First-principles data

ωB97M-V//ωB97X-D3(BJ) predicts that anion dissociation (CBrI⁻ → CBr + I⁻, gas phase) (remark: not checked against measurements) has a ΔE of dissociation at 0 K of 1.06 eV.
ωB97M-V//ωB97X-D3(BJ) predicts that the gas-phase dissociation SbH(NHMe)2⁺ → SbH(NHMe)⁺ + NHMe (remark: not checked against measurements) has a ΔE of dissociation at 0 K of 1.68 eV.
ωB97M-V//ωB97X-D3(BJ) gives the gas-phase dissociation MoCl(NCMe)⁺ → Mo(NCMe)⁺ (rearranged) + Cl (NCMe: acetonitrile) (remark: not checked against measurements) a ΔE of dissociation at 0 K of 3.32 eV.
ωB97M-V//ωB97X-D3(BJ) gives the gas-phase dissociation n-C3F7I⁻ → C2F5⁻ + CF2I (parent molecule: heptafluoro-1-iodopropane) (remark: not checked against measurements) a ΔE of dissociation at 0 K of 3.25 eV.
ωB97M-V//ωB97X-D3(BJ) predicts that the gas-phase dissociation ZnEt2(SMe2)⁻ (in loosely held pieces) → ZnEt(SMe2)⁻ (as loosely held pieces) + C2H5 (remark: not checked against measurements; more diffuse functions might bind the anion more; the ion is at best metastable; a dipole-bound anion wouldn't show in this basis) has a ΔE of dissociation at 0 K of 1.53 eV.
ωB97M-V//ωB97X-D3(BJ) predicts that the formation of H⁺ and (CH3)2CHNC(CH3)2 by cleavage of the rearranged molecular ion NiPr2⁺ in the gas phase (parent molecule: diisopropylaminyl radical) (remark: not checked against measurements) has a ΔE of dissociation at 0 K of 9.55 eV.
ωB97M-V//ωB97X-D3(BJ) gives the fragmentation pathway [FeI(CO)2]⁺ → Fe(CO)2 + [I]⁺ (gas phase) (remark: not checked against measurements; the double hybrid and the other functionals disagree; includes a large, rough spin-orbit shift) a ΔE of dissociation at 0 K of 5.62 eV.
ωB97M-V//ωB97X-D3(BJ) gives the gas-phase dissociation SbCl2(NMe2)⁺ → SbCl2⁺ + NMe2 (remark: not checked against measurements) a ΔE of dissociation at 0 K of 2.57 eV.
ωB97M-V//ωB97X-D3(BJ) gives anion dissociation (ZrOCl⁻ → ZrO + Cl⁻, gas phase) (remark: not checked against measurements; spin-contaminated; a ground state's spin is unsure) a ΔE of dissociation at 0 K of 2.79 eV.
ωB97M-V//ωB97X-D3(BJ) predicts that the fragmentation pathway [RuOI2]⁺ → RuI2 + [O]⁺ (gas phase) (remark: not checked against measurements) has a ΔE of dissociation at 0 K of 8.91 eV.
ωB97M-V//ωB97X-D3(BJ) gives the gas-phase dissociation BBr3(thf)⁺ → BBr3 + THF⁺ (thf: tetrahydrofuran) (remark: not checked against measurements) a ΔE of dissociation at 0 K of 1.24 eV.
ωB97M-V//ωB97X-D3(BJ) gives the gas-phase dissociation HfCl2(OiPr)⁺ → HfCl2⁺ + OiPr (remark: not checked against measurements) a ΔE of dissociation at 0 K of 5.89 eV.
ωB97M-V//ωB97X-D3(BJ) predicts that the gas-phase dissociation RuCpMe(CO)2⁻ → RuCp(CO)2 + CH3⁻ (remark: not checked against measurements) has a ΔE of dissociation at 0 K of 2.35 eV.
ωB97M-V//ωB97X-D3(BJ) gives the breakup of the free diatomic anion AsF⁻ into As⁻ and a neutral fluorine atom (remark: not checked against measurements) a ΔE of dissociation at 0 K of 4.46 eV.
ωB97M-V//ωB97X-D3(BJ) gives the gas-phase dissociation LaCp3⁻ → LaCp2⁻ + Cp (remark: not checked against measurements; a ground state's spin is unsure; spin-contaminated) a ΔE of dissociation at 0 K of 4.36 eV.
ωB97M-V//ωB97X-D3(BJ) gives the gas-phase fragmentation [InH(NH3)]⁻ (weakly associated fragments) → [InH]⁻ + NH3 (remark: not checked against measurements) a ΔE of dissociation at 0 K of 0.16 eV.
ωB97M-V//ωB97X-D3(BJ) gives the gas-phase fragmentation [CoF(OH)]⁺ → [CoF]⁺ + OH (remark: not checked against measurements) a ΔE of dissociation at 0 K of 2.69 eV.
ωB97M-V//ωB97X-D3(BJ) gives the gas-phase dissociation C2H5Br⁺ → CH3CHBr + H⁺ (parent molecule: bromoethane) (remark: not checked against measurements) a ΔE of dissociation at 0 K of 7.50 eV.
ωB97M-V//ωB97X-D3(BJ) predicts that the gas-phase dissociation GaMe2(NC4H8)⁻ → GaMe(NC4H8)⁻ + CH3 (ligand: pyrrolidino) (remark: not checked against measurements; the ion is at best metastable) has a ΔE of dissociation at 0 K of 1.79 eV.
ωB97M-V//ωB97X-D3(BJ) gives formation of the Mo(PF3)2⁻ product ion from gas-phase Mo(PF3)3⁻ by PF3 loss (remark: not checked against measurements) a ΔE of dissociation at 0 K of 2.53 eV.
ωB97M-V//ωB97X-D3(BJ) predicts that the gas-phase dissociation AsCl2(SMe)⁻ → AsCl(SMe)⁻ + Cl (remark: not checked against measurements) has a ΔE of dissociation at 0 K of 2.98 eV.
ωB97M-V//ωB97X-D3(BJ) gives CFI2⁻(g) → CFI⁻(g) + I(g) (remark: not checked against measurements) a ΔE of dissociation at 0 K of 2.22 eV.
ωB97M-V//ωB97X-D3(BJ) predicts that the unimolecular decomposition of the isolated GeH(GeH3) cation to GeH + GeH3⁺ (remark: not checked against measurements) has a ΔE of dissociation at 0 K of 2.01 eV.
ωB97M-V//ωB97X-D3(BJ) gives the gas-phase dissociation GeH(OMe)⁻ → Ge(OMe)⁻ + H (remark: not checked against measurements) a ΔE of dissociation at 0 K of 2.86 eV.
ωB97M-V//ωB97X-D3(BJ) predicts that the fragmentation of gaseous WFCl5⁺ to WFCl4⁺ and a neutral Cl atom (remark: not checked against measurements) has a ΔE of dissociation at 0 K of 0.54 eV.
ωB97M-V//ωB97X-D3(BJ) predicts that gas-phase decomposition of the VCl3(SH)⁻ anion to SH⁻ and neutral VCl3 (remark: not checked against measurements; unsure, as CCSD(T) disagrees) has a ΔE of dissociation at 0 K of 3.69 eV.
ωB97M-V//ωB97X-D3(BJ) gives the gas-phase dissociation Al(CH2tBu)Cl2⁻ → AlCl2⁻ + CH2tBu (remark: not checked against measurements) a ΔE of dissociation at 0 K of 1.84 eV.
ωB97M-V//ωB97X-D3(BJ) predicts that the gas-phase fragmentation [GeCl3(OH)]⁺ → [GeCl3]⁺ + OH (remark: not checked against measurements) has a ΔE of dissociation at 0 K of 1.38 eV.
ωB97M-V//ωB97X-D3(BJ) gives the gas-phase dissociation SiMe2(iPr)⁻ → SiMe(iPr)⁻ + CH3 (remark: not checked against measurements) a ΔE of dissociation at 0 K of 3.20 eV.
ωB97M-V//ωB97X-D3(BJ) predicts that the dissociation of gaseous V(CF3)Cl3⁺ into isomerized V(CF3)Cl2⁺ and atomic Cl (remark: not checked against measurements) has a ΔE of dissociation at 0 K of 1.69 eV.
ωB97M-V//ωB97X-D3(BJ) gives the gas-phase dissociation Ir(allyl)(CO)2⁺ → Ir(allyl)(CO)⁺ + CO (remark: not checked against measurements; far from the other functionals) a ΔE of dissociation at 0 K of 1.89 eV.
ωB97M-V//ωB97X-D3(BJ) gives gas-phase decomposition of the Ir(OH)2⁻ anion to OH⁻ and neutral Ir(OH) (remark: not checked against measurements) a ΔE of dissociation at 0 K of 4.09 eV.